Computed values

Pb3Hg2Zn3S8 [P3m1] / HSE / calculated Eg: 1.25 eV